r2SCAN run on ZrCuSi (I4/mmm, #139) finished: crystallographic density D_x = 6.49 g/cm3, E_compound − E_competing phases = 5 meV per atom, E_coh per atom = 5.45 eV/atom, total DOS at the Fermi energy = 0.31 per eV per atom
r2SCAN run on Os2Ag3Al3 (P4/mmm) finished: formation energy = -0.28 eV/atom
r2SCAN run on LiYSi (P-62m, #189) finished: maximum phonon frequency ω_max at the Gamma point (no NAC) = 412 1/cm, lowest optic-mode frequency ω_opt,min = 103 1/cm, r.m.s. frequency √⟨ω²⟩ of the vibrational modes = 260 1/cm
r2SCAN run on Sr₂LaTaO₆ (P2₁/c, #14) finished: clamped-ion permittivity ε_∞ computed with the r2SCAN functional = 4.11